First-principles data

Q: What does TPSS give for neutral Ru on the Ir site in RuIrO₄ (space group #113) (calculated in a cell of 24 atoms)?
A: The density of states within about 0.4 eV of the Fermi energy is 0.497 states/eV per atom.

Q: What does revPBE+D3 give for ordered CsBr₀.₅Cl₀.₅ (space group #123)?
A: The excess enthalpy over a mechanical mixture of Pm-3m CsBr and Pm-3m CsCl is 11.04 meV per atom.

Task: estimate the PW91 result for NaAgBi₂O₆ (space group #146).
Answer: volume per atom 15 Å^3/atom

Q: What does PBEsol+U give for a sheet of CuSnO2 (space group P4mm) (3 layers) (remark: doubtful)?
A: The density of states within about 0.2 eV of the Fermi energy is 0.381 states/eV per atom.

Task: estimate the PET-OMat-S (machine-learned potential) result for HfMoFe₂Sb₂ (space group #160).
Answer: frequency of the lowest Γ-point optical mode (negative values denote imaginary frequencies) 115.2 cm⁻¹

Q: What does GGA-PBEsol give for a Mg-on-In substitution in ordered InSb₀.₅As₀.₅ (space group #115) (1/16 substitution)?
A: The a is 4.433 Å, the c-axis lattice parameter is 6.347 Å, the average distance from the dopant site to its 4 nearest neighbors is 2.695 Å and the relative change in mean atomic volume is -0.590 %.

Task: estimate the GGA-PBEsol result for the Cu3Au-type MnNi₃ (111) surface (slab thickness = 4.1 Å).
Answer: net magnetization 1.4 μB per atom

Q: What does LDA give for a (0001)-oriented film of silicon nitride (t ≈ 7 Å, outermost N atoms replaced with As)?
A: The ionisation energy is 5.5 eV.